Computed values

AgCu2PS4 in I-42m; GW (G0W0@PBE); calculated band gap: 2.06 eV
ordered Ta0.75Nb0.25Ga in Cm; PET-MAD-S 1.6 (machine-learned potential); transverse speed of sound in a polycrystal: 2.395 km/s; elastic Debye temperature: 314.4 K